DFT results

w-BN (P63mc), neutral H interstitial, 36-atom cell; PBEsol; total magnetic moment per cell 1 Bohr magnetons; maximum site-projected spin moment 0.338 Bohr magnetons
Al9Ga3N2O16 (P1), middle pair; LDA; total magnetic moment per cell 2 Bohr magnetons; maximum site-projected spin moment 0.899 Bohr magnetons